Computed values

Task: estimate the DFT-r2SCAN result for trigonal Ti2W2AlC3 in P3m1, #156 (+1% uniaxial strain along [0001]).
Answer: electronic density of states near the Fermi level (within about 0.4 eV) 0.281 states/eV per atom, energy difference ΔE with respect to the unstrained lattice 1.139 meV/atom and applied uniaxial stress (σ > 0 for tension) 3.235 GPa

Task: estimate the DFT-PBE result for orthorhombic IrCo4Al7 in Pmmm, #47 (-0.5% biaxial strain in the (001) plane).
Answer: electronic density of states near the Fermi level (within about 0.4 eV) 0.627 states/eV per atom, energy difference ΔE with respect to the unstrained lattice 0.928 meV/atom and half-trace of the in-plane stress tensor (compression negative) -1.889 GPa

Q: What does SCAN give for Ti2Ta3Nb3C4 in P3m1 (-1.5% uniaxial strain along [0001]) (remark: doubtful)?
A: The electronic density of states near the Fermi level (within about 0.4 eV) is 0.515 states/eV per atom.

Q: What does DFT-PBEsol give for Ga6SbPTe4 in C2/m?
A: The electronic density of states near the Fermi level (within about 0.4 eV) is 0.339 states/eV per atom.

Q: What does DFT-r2SCAN give for LuFe6Ge3Si3 in P-6m2 (spins ferromagnetic)?
A: The electronic density of states near the Fermi level (within about 0.4 eV) is 0.444 states/eV per atom, the spin polarisation in the vicinity of the Fermi level is -21.08 % and the maximum local spin moment is 2.169 μ_B.

Task: estimate the DFT-PBEsol result for tetragonal Fe2CoNi in P4mm, #99 (+4.5% uniaxial strain along [110], other dimensions held).
Answer: electronic density of states near the Fermi level (within about 0.4 eV) 1.049 states/eV per atom, spin polarisation in the vicinity of the Fermi level -67.00 %, maximum local spin moment 2.749 μ_B, energy difference ΔE with respect to the unstrained lattice 22.73 meV/atom and applied uniaxial stress (σ > 0 for tension) 14.19 GPa

Q: What does DFT-PBE give for hexagonal AuCdSn2 in P-6m2, #187 (P-6m2 order with 50% unlike pairs)?
A: The electronic density of states near the Fermi level (within about 0.4 eV) is 0.450 states/eV per atom.

Q: What does DFT-PBEsol give for HfW3Mo2N6 in P-3m1 (at 16 GPa)?
A: The electronic density of states near the Fermi level (within about 0.4 eV) is 0.373 states/eV per atom.

Q: What does DFT-PBE give for trigonal ordered W0.75Mo0.25Fe2 in P3m1, #156 (+2% biaxial strain in the (10-10) plane) (remark: doubtful)?
A: The electronic density of states near the Fermi level (within about 0.4 eV) is 1.130 states/eV per atom, the spin polarisation in the vicinity of the Fermi level is 9.76 %, the maximum local spin moment is 1.506 μ_B, the energy difference ΔE with respect to the unstrained lattice is 13.06 meV/atom and the half-trace of the in-plane stress tensor (compression negative) is 8.458 GPa.

Task: estimate the WC result for orthorhombic Rb4AgInH8 in Cmmm, #65.
Answer: electronic density of states near the Fermi level (within about 0.4 eV) 0.331 states/eV per atom

Task: estimate the PBE+D3(BJ) result for orthorhombic ordered W0.5Mo0.5Te2 in Pmn2_1, #31 (+0.5% biaxial strain in the (001) plane).
Answer: electronic density of states near the Fermi level (within about 0.4 eV) 0.332 states/eV per atom, energy difference ΔE with respect to the unstrained lattice 0.575 meV/atom and half-trace of the in-plane stress tensor (compression negative) 0.761 GPa

Task: estimate the DFT (LDA) result for Ni2H in R-3m (spins ferromagnetic) (remark: doubtful).
Answer: electronic density of states near the Fermi level (within about 0.4 eV) 0.966 states/eV per atom and spin polarisation in the vicinity of the Fermi level -15.71 %

Task: estimate the DFT-r2SCAN result for rhombohedral Y3Au4 in R-3, #148 (on the lattice of Y3Pd4).
Answer: electronic density of states near the Fermi level (within about 0.4 eV) 0.543 states/eV per atom

Task: estimate the DFT (LDA) result for orthorhombic CSi5 in Cmc2_1, #36.
Answer: electronic density of states near the Fermi level (within about 0.4 eV) 0.076 states/eV per atom

Task: estimate the revTPSS result for Nb2TaN3 in P-6m2 (on the lattice of Nb2VN3).
Answer: electronic density of states near the Fermi level (within about 0.4 eV) 0.124 states/eV per atom

Q: What does DFT-r2SCAN give for HfZr2Ti3N6 in C2/m (-1.5% biaxial strain in the (001) plane, other dimensions held)?
A: The electronic density of states near the Fermi level (within about 0.4 eV) is 0.404 states/eV per atom, the energy difference ΔE with respect to the unstrained lattice is 11.17 meV/atom and the half-trace of the in-plane stress tensor (compression negative) is -10.99 GPa.

Experimentally, unstrained NiO (Fm-3m) has an ordered moment of 2 μB (for Ni, bulk).
Q: What does rVV10 give for orthorhombic NiO in Pmn2_1, #31 (on the lattice of SnO)?
A: The electronic density of states near the Fermi level (within about 0.4 eV) is 1.196 states/eV per atom, the spin polarisation in the vicinity of the Fermi level is 7.08 % and the maximum local spin moment is 0.131 μ_B.

Q: What does DFT-PBEsol give for monoclinic Ta3VSe10 in Cm, #8 (-1% biaxial strain in the (001) plane)?
A: The electronic density of states near the Fermi level (within about 0.4 eV) is 0.533 states/eV per atom, the energy difference ΔE with respect to the unstrained lattice is 1.297 meV/atom and the half-trace of the in-plane stress tensor (compression negative) is -0.651 GPa.

Q: What does rSCAN give for TiV3O8 in Cm?
A: The electronic density of states near the Fermi level (within about 0.4 eV) is 0.252 states/eV per atom, the spin polarisation in the vicinity of the Fermi level is 99.65 % and the maximum local spin moment is 1.226 μ_B.

Q: What does DFT-PBEsol give for hexagonal ZrWAlC in P-6m2, #187?
A: The electronic density of states near the Fermi level (within about 0.4 eV) is 0.507 states/eV per atom.

Q: What does AM05 give for B2 MnAu (-3% biaxial strain in the (111) plane)?
A: The electronic density of states near the Fermi level (within about 0.4 eV) is 0.588 states/eV per atom.

Q: What does DFT-PBEsol give for orthorhombic Ag5In3Sb4 in Pmm2, #25 (+1.6% biaxial strain in the (001) plane, other dimensions held)?
A: The electronic density of states near the Fermi level (within about 0.4 eV) is 0.387 states/eV per atom, the energy difference ΔE with respect to the unstrained lattice is 4.532 meV/atom and the half-trace of the in-plane stress tensor (compression negative) is 1.897 GPa.

Task: estimate the DFT-PBE result for SnGe in P2.
Answer: electronic density of states near the Fermi level (within about 0.4 eV) 0.401 states/eV per atom

Q: What does optB86b-vdW give for W4As3Te2I3 in Pm?
A: The electronic density of states near the Fermi level (within about 0.4 eV) is 0.489 states/eV per atom.